Simulation summary

Compound	Symmetry	System	Functional	Electron work function [eV]
ScNiAl(121)	#74	NSP calculation	DFT-r2SCAN	3.86
YOs3Be2Al6	P6/mmm	(10-11) surface	DFT-r2SCAN	3.46
WNiB(111)	#12	NSP calculation	DFT-r2SCAN	4.72
MgAuGa(110)	#62	-	DFT-r2SCAN	4.09